DFT results

Crystal & Space group & Functional & Result \\
\hline
trigonal Y2S & P-3m1, #164 & r2SCAN+rVV10 & intraband plasma frequency 1.73 eV; Fermi-surface rms average of v_F 2.41 ×10⁵ m/s; bulk resistivity × electron mean free path 45.1 ×10⁻¹⁶ Ω m²; lowest free-carrier plasma energy 1.43 eV; maximum plasma energy ħω_p 1.86 eV; ρλ along the most favorable axis 37.2 ×10⁻¹⁶ Ω m² \\
triclinic MgSO4·5H2O & P-1, #2 & r2SCAN+rVV10 & pressure coefficient of the band gap dE_g/dP 141 meV/GPa; calculated dE_g/d ln V -5.64 eV; calculated rate of change of the minimum vertical gap with the natural logarithm of volume -6.05 eV; K 40.1 GPa \\
monoclinic Sr2Cu2US5 & C2/m, #12 & HSE06 & calculated band gap 1.67 eV \\
orthorhombic MgTe2F10 & Ibam, #72 & r2SCAN+rVV10 & hole effective mass along [100] 2.9 m_e; hole eff. mass (c direction) 4.8 m_e \\
rhombohedral BaMg2Ga4Al & R-3m, #166 & r²SCAN & DOS(E_F) 0.38 per eV per atom \\
monoclinic BaBiAs & P21/m, #11 & r2SCAN+rVV10 & width of the energy range where the principal components of Re ε differ in sign 1.01 eV; mean imaginary part of the interband dielectric function from 800 to 2500 nm 27 \\
hexagonal AuNbSe2 & P63/mmc, #194 & r²SCAN & onset of interband transitions 0.61 eV; solar-weighted absorptance of an optically thick sample 61 %; luminous transmittance T_lum for a 10 nm thin film 44 %; width of the energy range where the principal components of Re ε differ in sign 0.00 eV; mean imaginary part of the interband dielectric function from 800 to 2500 nm 8.2 \\
trigonal Cs2Y2Te3Se & P3m1, #156 & r2SCAN+rVV10 shifted to the HSE06 gap & calculated blueshift of the absorption onset from the bandgap 0.93 eV; direct absorption edge (α = 10 μm⁻¹) 2.92 eV; optical absorption coefficient for vertical transitions at a wavelength of 589 nm 0.00 per μm; limiting efficiency of a 0.5-micrometre-thick solar cell based on the direct absorption spectrum 4.6 % \\
triclinic CaFeO3 & P-1, #2 & HSE06 & calculated band gap 2.44 eV \\
tetragonal CaCu2Ge2 & I4/mmm, #139 & r²SCAN & Re(ε) at 633 nm 1.7; imaginary part of the dielectric constant at a wavelength of 633 nm 8.7 \\
monoclinic CsCl4 & P21/c, #14 & r2SCAN+rVV10 shifted to the HSE06 gap & direct absorption edge (α = 1 μm⁻¹) 3.83 eV; calculated blueshift of the absorption onset from the bandgap 0.00 eV; direct absorption edge (α = 10 μm⁻¹) 3.83 eV; optical absorption coefficient for vertical transitions at a wavelength of 589 nm 0.00 per μm; limiting efficiency of a 0.5-micrometre-thick solar cell based on the direct absorption spectrum 0.2 % \\
YMgGa4 & P-6m2 & r²SCAN & mean Bader atomic volume of yttrium 16.6 Å3; mean Bader atomic volume of magnesium 6.5 Å3; mean Bader atomic volume of gallium 22.7 Å3 \\
Nb2Ni9Al & P4/mmm & r²SCAN & L* (CIELAB colour) 83; redness (a*) 0.00; CIELAB b* 0.00; C* value in CIELAB color space 1 \\
monoclinic Ca4LuO(BO3)3 & Cm, #8 & r²SCAN & Lu 5d electron count per atom (filled states) 1.2; Lu 5d-band center vs. VBM (occupied states) -2.37 eV; Lu 4f electron count per atom (filled states) 14; Lu 4f-band center vs. VBM (occupied states) -1.64 eV; B 2p electron count per atom (filled states) 1.1; B 2p-band center vs. VBM (occupied states) -4.13 eV \\
monoclinic La6SbAs3Te2 & C2/m, #12 & r2SCAN+rVV10 & product of resistivity and electron mean free path along the least favourable axis 30.1 ×10⁻¹⁶ Ω m² \\
monoclinic MnRu2 & Cm, #8 & r²SCAN & Mn 3d electron count per atom (filled states) 5.6; mean energy of the filled manganese 3d states measured from the Fermi level -2.92 eV; Ru 4d electron count per atom (filled states) 7.3; mean energy of the filled ruthenium 4d states measured from the Fermi level -2.99 eV \\
La2MgPt4Si3 & P-4m2 & r²SCAN & cell volume per atom 18.8 A^3/atom \\
Mn6Co5Ir & Immm & r²SCAN & mean Bader atomic volume of manganese 10.4 Å3; mean Bader atomic volume of cobalt 12.4 Å3; mean Bader atomic volume of iridium 18.7 Å3 \\
trigonal Sc3AuZn2 & P-3m1, #164 & r²SCAN & mean Bader atomic volume of scandium 11.8 Å3; mean Bader atomic volume of gold 30.9 Å3; mean Bader atomic volume of zinc 23.2 Å3 \\
Pd2CuAu & P4/mmm & r²SCAN & mean Bader atomic volume of palladium 15.3 Å3; mean Bader atomic volume of copper 10.9 Å3; mean Bader atomic volume of gold 17.2 Å3 \\
Ba3CrTa2O9 & C2/m & r2SCAN+U & paramagnetic Curie temperature θ_p -58 K \\
La8GeSb3Te4 & R-3m & r2SCAN+rVV10 & Re(ε) at 633 nm 8.2; imaginary part of the dielectric constant at a wavelength of 633 nm 5.5 \\
tetragonal HfPd12Al3 & P4/mmm, #123 & r²SCAN & PDOS(E_F) of hafnium 5d orbitals per eV per atom of Hf 0.43; PDOS(E_F) of palladium 4d orbitals per eV per atom of Pd 0.60; PDOS(E_F) of aluminum 3p orbitals per eV per atom of Al 0.14 \\
Ni4GaAl & C2/m & r²SCAN & DOS(E_F) 0.55 per eV per atom \\
HfNiSb & F-43m & r²SCAN & intraband plasma frequency 4.91 eV; Fermi-surface rms average of v_F 5.95 ×10⁵ m/s; bulk resistivity × electron mean free path 12.3 ×10⁻¹⁶ Ω m² \\
orthorhombic Ti5Ni2Zn4 & Pbam, #55 & r²SCAN & DOS(E_F) 0.65 per eV per atom \\
orthorhombic C12H16F6O6 & P21212, #18 & r2SCAN+rVV10 shifted to the HSE06 gap & direct absorption edge (α = 1 μm⁻¹) 7.13 eV; calculated blueshift of the absorption onset from the bandgap 0.05 eV; direct absorption edge (α = 10 μm⁻¹) 7.36 eV; optical absorption coefficient for vertical transitions at a wavelength of 589 nm 0.00 per μm; limiting efficiency of a 0.5-micrometre-thick solar cell based on the direct absorption spectrum 0.0 % \\
Tl3CuZn2F9 & C2/m & r2SCAN+U & magnetic moment per atom 0.00 μB/atom \\
orthorhombic SrPdP2 & Cmcm, #63 & r²SCAN & Im ε_inter at ħω = 0.5 eV 68; Im ε_inter at ħω = 0.75 eV 44; Im ε_inter at ħω = 1 eV 22; Im ε_inter at ħω = 1.25 eV 15; Im ε_inter at ħω = 1.5 eV 11; Im ε_inter at ħω = 2 eV 6.9 \\
SrNiIrSn2 & I-4m2 & r²SCAN & product of resistivity and electron mean free path along the least favourable axis 18.9 ×10⁻¹⁶ Ω m² \\
orthorhombic Y2Ni4Sn3 & Cmce, #64 & r²SCAN & mean Bader atomic volume of yttrium 15.8 Å3; mean Bader atomic volume of nickel 16.2 Å3; mean Bader atomic volume of tin 21.7 Å3 \\
rhombohedral Ca3MgAl8 & R3m, #160 & r²SCAN & Im ε_inter at ħω = 0.5 eV 62; Im ε_inter at ħω = 0.75 eV 45; Im ε_inter at ħω = 1 eV 38; Im ε_inter at ħω = 1.25 eV 26; Im ε_inter at ħω = 1.5 eV 23; Im ε_inter at ħω = 2 eV 18 \\